First-principles data

* CaCuPtSi2 (space group I-4m2), +2.4% biaxial strain in the (001) plane: PBEsol volume 16.9 Å³ per atom
* Zn2Ca (space group Fd-3m): MS-PBEl volume 20.0 Å³ per atom